Computed values

[HSE06-D3(BJ)//r2SCAN+rVV10 with a CCSD(T) cluster correction] Si(110), with one H on each top Si atom, etch step (*Si)(*SiH)2SiF + H2O(g) → (*SiH)2SiF(OH) + *SiH (H2O breaking the Si-Si back bond), 1.25 nm² cell (remark: r2SCAN+rVV10 missed its lab check on barriers; a higher saddle may lie on the way): E_a (from the adsorbed state) = 1.42 eV, transition-state energy relative to the separated reactants = 1.22 eV, reverse activation energy = 1.75 eV
[r2SCAN+rVV10] Nb(110) with 3.3 Cl per nm² on its terrace, etch step *NbOCl2 + *Cl → NbOCl3(g) (the Nb is an adatom, and takes Cl from the terrace), 1.23 nm² cell (remark: not checked against measurements; the saddle may be that of another motion): energy barrier from the start of the reaction path = 0.69 eV, reverse activation barrier relative to the adsorbed products = 0.22 eV, overall activation barrier including product desorption (maximum energy increase from any state to a subsequent one) = 5.40 eV